{"compound": "SrIrPdGe2", "space_group": "P4/nmm", "method": "r2SCAN meta-GGA", "absorption of a small sphere in water (400 to 700 nm) [μm²/μm³]": 29, "absorption of a small sphere in water (700 to 1350 nm) [μm²/μm³]": 4.7}
{"compound": "La2Ni3InGe4", "space_group": "P-4m2", "method": "r2SCAN meta-GGA", "mean Bader charge (La) [e]": 1.51, "mean Bader charge (Ni) [e]": -0.42, "mean Bader charge (In) [e]": 0.24, "mean Bader charge (Ge) [e]": -0.50}
{"compound": "LaNb7O19", "space_group": "P321", "method": "HSE06 hybrid DFT", "calculated band gap [eV]": 3.60}
{"compound": "SrAgIO6", "space_group": "P312", "method": "r2SCAN shifted to the HSE06 gap", "calculated onset above band gap [eV]": 0.31, "onset of direct absorption at 10 per μm [eV]": 2.48, "direct absorption at 589 nm [per μm]": 0.77, "efficiency of an ideal solar cell 0.5 μm thick by direct absorption [%]": 18.2}
{"compound": "Cr2MnPd9", "space_group": "P4/mmm", "method": "r2SCAN meta-GGA", "mean Bader charge (Cr) [e]": 1.02, "mean Bader charge (Mn) [e]": 0.99, "mean Bader charge (Pd) [e]": -0.34}
{"compound": "La2MnO6", "space_group": "C2/c", "method": "r2SCAN+U", "net moment [μB per atom]": 0.00}
{"compound": "GdCuOSe", "space_group": "P4/nmm", "method": "r2SCAN meta-GGA", "Neel temperature [K]": 2.0, "mean field temperature [K]": 9.7, "Curie Weiss temperature [K]": -25, "magnon bandwidth [meV]": 0.71, "fastest magnon speed [km/s]": 0.11, "slowest magnon speed [km/s]": 0.09}
{"compound": "C15H16ClNO2S", "space_group": "P-1", "method": "r2SCAN+rVV10", "volume [Å³ per atom]": 9.3}
{"compound": "potassium vanadyl phosphate (KVO(PO4))", "space_group": "P212121", "method": "HSE06 hybrid DFT", "calculated band gap [eV]": 4.46}
{"compound": "YHfZn4", "space_group": "Pmmm", "method": "r2SCAN meta-GGA", "width of hyperbolic range [eV]": 0.00, "mean interband ε2 from 800 to 2500 nm": 27}
{"compound": "BaPtAl3", "space_group": "I4mm", "method": "r2SCAN meta-GGA", "reflectance (450 nm) [%]": 49, "reflectance (550 nm) [%]": 61, "reflectance (633 nm) [%]": 67, "reflectance (650 nm) [%]": 67}
{"compound": "RbPb2F5", "space_group": "Immm", "method": "r2SCAN shifted to the HSE06 gap with spin–orbit coupling", "onset of direct absorption at 1 per μm [eV]": 4.98, "calculated onset above band gap [eV]": 0.14, "onset of direct absorption at 10 per μm [eV]": 5.05, "direct absorption at 589 nm [per μm]": 0.00, "efficiency of an ideal solar cell 0.5 μm thick by direct absorption [%]": 0.0}
{"compound": "CaMgNiGe2", "space_group": "I-4m2", "method": "r2SCAN meta-GGA", "interband ε2 (0.5 eV)": 39, "interband ε2 (0.75 eV)": 31, "interband ε2 (1 eV)": 18, "interband ε2 (1.25 eV)": 14, "interband ε2 (1.5 eV)": 11, "interband ε2 (2 eV)": 14}
{"compound": "CaYAgS3", "space_group": "C2/m", "method": "r2SCAN meta-GGA", "nearest neighbours (Ag–S) [Å]": 2.48, "nearest neighbours (Y–S) [Å]": 2.74, "nearest neighbours (Ca–S) [Å]": 2.92}
{"compound": "NaBi(SO4)2", "space_group": "P21/m", "method": "r2SCAN meta-GGA", "energy of formation [eV per atom]": -1.64}
{"compound": "RbPaBi2", "space_group": "R-3m", "method": "r2SCAN+rVV10", "hole mass (in the ab plane) [m_e]": 1.1, "hole mass (along c) [m_e]": 7.8}
{"compound": "Ni2Pt", "space_group": "Cmcm", "method": "r2SCAN meta-GGA", "volume [Å³ per atom]": 12.3}
{"compound": "Sc10In3Te3", "space_group": "P-62m", "method": "r2SCAN meta-GGA", "net moment [μB per atom]": 0.00}
{"compound": "BaPt2GaGe", "space_group": "P4/nmm", "method": "r2SCAN meta-GGA", "unscreened plasma energy of free electrons [eV]": 4.48, "least unscreened plasma energy over polarisations [eV]": 3.28, "lowest plasmon [eV]": 12.35, "plasmonic quality −ε1/ε2 at 633 nm": 0.37, "sunlight absorbed by an opaque piece [%]": 38, "daylight through a 10 nm film [%]": 35}
{"compound": "FeU2S5", "space_group": "C2/c", "method": "r2SCAN meta-GGA", "shear modulus [GPa]": 39.5, "Young's modulus [GPa]": 103, "Poisson ratio": 0.30, "density [g/cm³]": 7.03, "hydrostatic bulk modulus [GPa]": 84.3, "universal anisotropy index": 0.45}
{"compound": "TlAmBr3", "space_group": "Cmcm", "method": "r2SCAN+rVV10", "net moment [μB per atom]": 1.40}
{"compound": "Y2Cr4Zn3C3", "space_group": "C2/c", "method": "r2SCAN meta-GGA", "states at the Fermi level [per eV per atom]": 0.38}
{"compound": "Ag2HgSnSeS3", "space_group": "Cm", "method": "r2SCAN+rVV10", "electron density of states mass [m_e]": 0.068, "effective density of conduction states at 300 K [per cm³]": 4.5e+17, "distance to the next conduction band [eV]": 2.42, "hole mass [m_e]": 0.65, "hole density of states mass [m_e]": 1.2, "effective density of valence states at 300 K [per cm³]": 3.1e+19}
{"compound": "PdAlF6", "space_group": "P-1", "method": "HSE06 hybrid DFT", "calculated least direct gap [eV]": 2.95}